Simulation summary

Ni3Bi2Se2 (R-3m)
functional: r2SCAN
principal EFG component V_zz at the Ni site: 0.88 ×10²¹ V/m²
η_Q(Ni): 0.65
Ni quadrupolar coupling constant C_Q (absolute value): 3.46 MHz
maximum nickel nuclear quadrupole resonance (NQR) frequency: 1.85 MHz
principal EFG component V_zz at the Se site: 0.79 ×10²¹ V/m²
η_Q(Se): 0.00

SrAu5Zn2 (Immm, no. 71)
functional: r2SCAN
principal EFG component V_zz at the Sr site: -3.59 ×10²¹ V/m²
η_Q(Sr): 0.94
Sr quadrupolar coupling constant C_Q (absolute value): 26.5 MHz
maximum strontium nuclear quadrupole resonance (NQR) frequency: 4.08 MHz
principal EFG component V_zz at the Zn site: 5.27 ×10²¹ V/m²
η_Q(Zn): 0.32

Sc2ZrNiCu2In3 (Amm2, no. 38)
functional: r2SCAN
principal EFG component V_zz at the Cu site: 2.29 ×10²¹ V/m²
η_Q(Cu): 0.59
Cu quadrupolar coupling constant C_Q (absolute value): 12.2 MHz
maximum copper nuclear quadrupole resonance (NQR) frequency: 6.43 MHz

MgHgSe2 (P3m1, no. 156)
functional: r²SCAN+rVV10
principal EFG component V_zz at the Mg site: 0.28 ×10²¹ V/m²
η_Q(Mg): 0.00
Mg quadrupolar coupling constant C_Q (absolute value): 1.36 MHz
maximum magnesium nuclear quadrupole resonance (NQR) frequency: 0.409 MHz

YCu6Si2 (P4/mmm, no. 123)
functional: r2SCAN
principal EFG component V_zz at the Si site: 2.06 ×10²¹ V/m²
η_Q(Si): 0.00

MgPd3P (P2_1/c, no. 14)
functional: r2SCAN
principal EFG component V_zz at the Mg site: -1.97 ×10²¹ V/m²
η_Q(Mg): 0.59
Mg quadrupolar coupling constant C_Q (absolute value): 9.46 MHz
maximum magnesium nuclear quadrupole resonance (NQR) frequency: 2.68 MHz
principal EFG component V_zz at the P site: -3.58 ×10²¹ V/m²
η_Q(P): 0.82

Gd2TiO5 (P2_1/c, no. 14)
functional: r2SCAN
principal EFG component V_zz at the Ti site: 7.72 ×10²¹ V/m²
η_Q(Ti): 0.97
Ti quadrupolar coupling constant C_Q (absolute value): 46.1 MHz
maximum titanium nuclear quadrupole resonance (NQR) frequency: 8.88 MHz

Ni5Te4 (I4/m)
functional: r2SCAN
principal EFG component V_zz at the Te site: -11.9 ×10²¹ V/m²
η_Q(Te): 0.13

TaCoAu (Cmcm, no. 63)
functional: r2SCAN
principal EFG component V_zz at the Ta site: 8.56 ×10²¹ V/m²
η_Q(Ta): 0.79
Ta quadrupolar coupling constant C_Q (absolute value): 656 MHz
maximum tantalum nuclear quadrupole resonance (NQR) frequency: 131 MHz
principal EFG component V_zz at the Co site: 3.65 ×10²¹ V/m²
η_Q(Co): 0.60

Tl2CuAsO4 (P2_1, no. 4)
functional: r2SCAN
principal EFG component V_zz at the Cu site: -9.31 ×10²¹ V/m²
η_Q(Cu): 0.31
Cu quadrupolar coupling constant C_Q (absolute value): 49.5 MHz
maximum copper nuclear quadrupole resonance (NQR) frequency: 25.1 MHz
principal EFG component V_zz at the As site: 4.87 ×10²¹ V/m²
η_Q(As): 0.62

Cs2LiAcCl6 (Fm-3m)
functional: r²SCAN+rVV10
principal EFG component V_zz at the Cs site: 0.00 ×10²¹ V/m²
principal EFG component V_zz at the Li site: 0.00 ×10²¹ V/m²
principal EFG component V_zz at the Ac site: 0.00 ×10²¹ V/m²
principal EFG component V_zz at the Cl site: 1.73 ×10²¹ V/m²
η_Q(Cl): 0.00
Cl quadrupolar coupling constant C_Q (absolute value): 3.41 MHz

Y3SeBr7 (P3m1, no. 156)
functional: r²SCAN+rVV10
principal EFG component V_zz at the Y site: 1.67 ×10²¹ V/m²
η_Q(Y): 0.47
principal EFG component V_zz at the Se site: 1.11 ×10²¹ V/m²
η_Q(Se): 0.00